rock-salt barium sulphide / rev-vdW-DF2 / formation energy: -2.2 eV per atom; vs lab value: formation enthalpy = -110 kcal/mol (298 K)
Li2ZnGe (F-43m, no. 216) / r2SCANh / formation energy: -0.4 eV per atom
FeSi-type manganese monosilicide / PBE+D3 / formation energy: -0.6 eV per atom; vs lab value: formation enthalpy = -14.48 kcal/mol (298 K)
TiCoSn (F-43m, no. 216) / r2SCAN+D3 / formation energy: -0.3 eV per atom
anatase titania (I41/amd, no. 141) / LAK / formation energy: -3.4 eV per atom; vs lab value: formation enthalpy = -939.7 kJ/mol (anatase, 298 K)
Ni3B (trinickel boride) (Pnma, no. 62) / revPBE / formation energy: -0.3 eV per atom; vs lab value: formation enthalpy = -88.9 kJ/mol (orthorhombic, 298 K)
Li3Al2 (R-3m, no. 166) / r2SCAN+D4 / formation energy: -0.2 eV per atom
defect chalcopyrite zinc indium telluride / revTPSS / formation energy: -0.3 eV per atom